hexagonal lanthana in P-3m1, silicon-for-lanthanum substitution (SiLa), charge 0, spin 1/2, about Cs symmetry, nucleus: La with 7 O at 2.33 to 2.76 Å, 3.86 Å from the atom with the most spin, mean of 2 alike by HSE06 hybrid DFT (remark: hardly checked against measurements for such a metal; this charge is never the stable one; probably depends on the cell's size; the orbital term is left out, and may be large; the isotropic part lacks core polarization) -> ¹³⁹La A-tensor principal component (smallest in magnitude) 22.9 MHz, intermediate-magnitude principal value of the HFC tensor A(¹³⁹La) 23.9 MHz, largest-magnitude principal value of the HFC tensor A(¹³⁹La) 24.3 MHz